First-principles data

LDA run on Sb2SeTe2 (#10), two-dimensional crystal, 1L (remark: doubtful: it includes the strain energy of another functional's geometry) finished: formation enthalpy = -0.09 eV per atom
r²SCAN+D3(BJ) run on ZrCu2Se3 (#11) finished: formation enthalpy = -0.83 eV per atom
HSE06 run on InV5B2 (#71) finished: formation enthalpy = -0.30 eV per atom
GGA-PBEsol run on Ni4FeZr (#216) finished: formation enthalpy = -0.27 eV per atom
GGA-PBEsol run on Li2KAs (#59) finished: formation enthalpy = -0.58 eV per atom
LDA run on zinc indium selenide (ZnIn2Se4) (#111) finished: formation enthalpy = -0.56 eV per atom
vdW-DF-C09 run on Zn2Pd5Mg (#139) (remark: doubtful: it includes the strain energy of another functional's geometry) finished: formation enthalpy = -0.57 eV per atom
LDA run on BiSbSSe2 (#8) (remark: doubtful: it includes the strain energy of another functional's geometry) finished: formation enthalpy = -0.31 eV per atom